* Al3InO8Zn2 (space group R-3m, No. 166): DFT-PBEsol conduction-band effective mass 0.30 m0
* ZrPtSSe3 (space group P3m1): DFT-PBE D(E) averaged from about 0.2 eV below to about 0.2 eV above E_F 0.155 states/eV per atom
* ReSSe3W (space group P3m1, No. 156), at p = 2 GPa: PBE+D3(BJ) D(E) averaged from about 0.2 eV below to about 0.2 eV above E_F 0.548 states/eV per atom, maximum site-projected spin moment 0.000 μB
* Mo2Se7TeW2 (space group Pm, No. 6), under biaxial strain of -1% in the (001) plane: PBE+D3(BJ) calculated bandgap 0.74 eV
* MgZnGe2O6 (space group R3), +1.6% uniaxial strain along [0001], other dimensions held: HSE06@PBE calculated E_g^dir 4.808 eV
* CaF8Mn2 (space group I422, No. 97): PBE+U formation energy from the elements -3.13 eV per atom
* B2AsSb (space group P3m1), -2.4% biaxial strain in the (0001) plane: DFT-PBE (remark: without LO-TO splitting) maximum zone-center phonon frequency (no LO-TO splitting) 673 cm⁻¹
* SnGe3Si2N8 (space group Pm), +1.2% biaxial strain in the (001) plane: DFT-r2SCAN unit cell dimension a 8.032 Å, b 3.114 Å, unit-cell parameter c 8.041 Å, density 4.801 g/cm3, mean nearest-neighbour distance 1.799 Å, smallest first-neighbour distance of tin 1.945 Å
* CdCe2HgO6 (space group R32, No. 155), under biaxial strain of +3.6% in the (11-20) plane: DFT-PBEsol (remark: doubtful) conduction-band effective mass 3.03 m0
* Li2ScAlO4 (space group P-3m1): revPBE conduction-band effective mass 0.46 m0
* AlAs2Ga2P (space group Cm, No. 8), under biaxial strain of -2% in the (001) plane: GFN1-xTB (tight binding) strain energy E_s 6.351 meV per atom, mean in-plane stress σ_∥ (positive = tensile) -2.303 GPa
* IrNi2Si6 (space group Immm): DFT-PBEsol density 6.406 g/cm3, mean nearest-neighbour distance 2.346 Å, unit cell dimension a 3.884 Å, b 5.486 Å, unit-cell parameter c 11.63 Å, mean bond length between the Ir site and its 8 nearest neighbours 2.445 Å
* chalcopyrite MgN2Si: revPBE formation energy from the elements -1.01 eV per atom
* PtIn2 (space group Fm-3m): WC D(E) averaged from about 0.2 eV below to about 0.2 eV above E_F 0.372 states/eV per atom, Fermi velocity averaged over the Fermi surface 11.53 10⁵ m/s
* BiSbSeTe2, sheet: PBE0@PBE calculated E_g^dir 1.939 eV
* Na3Ag3O2I2 (space group P-4m2): PBE0 calculated bandgap 2.43 eV
* AsPReV (space group P3m1, No. 156), at p = 1.5 GPa: DFT (LDA) calculated bandgap 0.00 eV
* Al2InN4Sc (space group P2/m, No. 10), under biaxial strain of +2% in the (001) plane: LAK calculated E_g^dir 2.484 eV
* SnGe (space group F-43m), at 4 GPa: DFT-PBEsol density 5.930 g/cm3, mean nearest-neighbour distance 2.591 Å, shortest interatomic distance involving Sn 2.591 Å
* Cs4Si3Te3 (space group Fmm2): AM05 (remark: doubtful: it includes the strain energy of another functional's geometry) formation energy from the elements -0.34 eV per atom
* rocksalt SeSr: PBE0@PBE calculated E_g^dir 4.508 eV; vs observed: smallest direct gap 4.47 eV (NaCl type, single crystal, 2 K, direct gap at X point)
* Ge5Si7 (space group P3m1, No. 156): SevenNet-l3i5 (machine-learned potential) lowest zone-center optical phonon frequency (negative if imaginary) 48.37 cm⁻¹
* AlNbP2 (space group P3m1, No. 156), at p = 12 GPa: DFT-PBEsol density 4.626 g/cm3, mean nearest-neighbour distance 2.320 Å, mean bond length between the P site and its 4 nearest neighbours 2.362 Å
* IrSbFe2O6 (space group Cmc21): PBE+U magnetic moment 0.75 μB per atom
* Nb2P3Ta (space group I4/mmm, No. 139): DFT-PBE (remark: doubtful: it includes the strain energy of another functional's geometry) formation energy from the elements -0.58 eV per atom
* MgO4SnZn2 (space group P-42m, No. 111), at p = 8 GPa: WC (remark: doubtful) m_h* (harmonic average over directions) 1.605 m0
* O6Si2Sn (space group C2, No. 5), under biaxial strain of +1.5% in the (001) plane: WC calculated E_g^dir 3.525 eV
* CaO6V2 (space group C2/m, No. 12): DFT-PBEsol V/N 14.6 Å^3/atom
* calcite-type BGaO3 (space group R-3c, No. 167), under biaxial strain of +1% in the (10-10) plane: mBJ (remark: doubtful) m_h* (harmonic average over directions) 2.181 m0
* MgCdZn4O6 (space group Cm): DFT-r2SCAN unit cell dimension a 17.09 Å, b 3.273 Å, unit-cell parameter c 5.709 Å, density 5.453 g/cm3, mean nearest-neighbour distance 1.980 Å, angle between the a and c axes of the conventional cell 109.5 °
* HgS2Zn (space group P63mc, No. 186), sheared by +6.75% between the [1-100] and [0001] axes: HSE06@PBE calculated E_g^dir 1.373 eV
* In2Ni3Sn2 (space group C2/m, No. 12): optB88-vdW formation energy from the elements -0.12 eV per atom